Within LDA on r²SCAN+rVV10 geometries, an orthorhombic (Pca2_1) Hf0.5Zr0.5O2(001) ferroelectric capacitor with Mo(110) electrodes at zero bias (8 cation planes, ordered alloy, strained bcc molybdenum electrodes, atomically sharp interfaces, single domain, cubic-fluorite-referenced polarization pointing from the bottom to the top electrode, one additional O atom between cation planes 3 and 4 from the bottom, areal density one per 79 Å², net charge zero) (remark: not checked against measurements) is found to have an energy to add one O relative to O2 at 0 K, uncorrected of 0.90 eV. the gas-phase dissociation Mg(OH)(dmap) → Mg(OH) + dmap (dmap: 1-dimethylamino-2-propoxo) was studied in r²SCAN-D4//ωB97X-D3(BJ) (remark: not checked against measurements), where its bond cleavage energy at 0 K equals 4.43 eV. Within PBE0-D3(BJ)/SMD//B3LYP-D4, solution-phase (water) cleavage of Si-H in cluster SiH2(GeH3)-H representing SiGe, by H2O aided by H3PO4 (reactants plus 3 explicit H2O, etchant conc. 1 M, direct non-adduct route) (remark: this method missed its lab check; the change with temperature is unreliable) is found to have a log10 of the Eyring rate constant per bond (s⁻¹) at 80 °C and 1 M etchant of -7.4 and a log10 of the Eyring rate constant per bond (s⁻¹) at 160 °C and 1 M etchant of -5.4. An O atom (bonded to 2 In and 2 Zn; 2.06 Å from the defect) at interstitial H (charge -1; as a hydroxyl; nearest metals Zn at 2.5 Å, Zn at 2.6 Å, Zn at 2.7 Å, Zn at 2.7 Å and In at 2.9 Å) in amorphous oxide of In and Zn in the atomic ratio 1:3 was studied in DFT (r2SCAN) (remark: such values missed their lab check; a learned potential made the glass; it may ionize in a larger cell; metals trap two of the electrons, and in HSE06 such forms are almost never as stable as charge +1; includes a lasting rearrangement of the glass), where its ¹⁷O NMR quadrupolar coupling parameter C_Q equals -2.20 MHz and its electric field gradient asymmetry parameter equals 0.66. Within LDA on r²SCAN+rVV10 geometries, a wurtzite-phase Al0.67Sc0.33N(0001) layer between two tungsten (110) contacts held at the same potential (8 cation planes thick, ordered alloy with zigzag chains of the rarer cation, bcc W strained to fit the film, abrupt single-domain model, with 2/3 N added for each outermost cation at its top interface) (remark: not checked against measurements; an electrode reconstructed; such voltages were far off in lab checks, mostly with the wrong sign) is found to have a V_bi at D = 0 (top electron barrier minus bottom) of 0.70 V. Within PBE0-D3(BJ) on r²SCAN+rVV10 geometries, the reaction P-O + HBr → P-Br + H-O of one molecule with one P-O bond in borophosphosilicate glass (Si28B6P4O75, B:P:Si = 3:2:14) (at a representative 1.58 Å P–O bond, with the attacked P coordinated by 4 O, and the leaving O by 1 B and 1 P at 140° to that bond) (remark: the same calculation in r2SCAN+rVV10 missed its lab check on reaction energies; the glass is a bond-switching model; other bonds change too) is found to have a reaction energy relative to the gas-phase molecule and the pristine glass (negative = exothermic) of 0.55 eV. An O atom (neighbours Ga at 1.84 Å (which has 4 O), Zn at 2.04 Å (5 O), Zn at 2.17 Å (4 O), In at 2.22 Å (4 O); 2.71 Å from the defect) at an O vacancy (charge 0; the missing O was bonded to 2 In and 2 Zn; nearest metals In at 1.6 Å, In at 1.8 Å, Zn at 2.3 Å, Zn at 2.5 Å and Zn at 3.2 Å) in amorphous phase of In-Ga-Zn-O with 3:1:1 cation stoichiometry was studied in HSE06 ΔSCF on r²SCAN geometries (remark: not checked against measurements; a learned potential made the glass; includes a lasting rearrangement of the glass), where its E_B(O 1s) − ⟨E_B(O 1s, defect-free film)⟩ equals 0.04 eV. Te on O's site in wurtzite ZnO (P63mc) (charge +1, spin 1/2, about C1 symmetry, nucleus: O with 4 Zn at 1.94 to 1.99 Å, 3.25 Å from the atom with the most spin) was studied in DD-PBE0 on HSE06 geometries, where its a_iso(¹⁷O) equals -11.3 MHz, its axial component of the ¹⁷O hyperfine tensor, (A∥ − A_iso)/2 equals -6.87 MHz, its quadrupolar coupling constant χ of oxygen-17 equals -1.67 MHz and its atomic spin population (Voronoi partitioning) equals 0.040 electrons.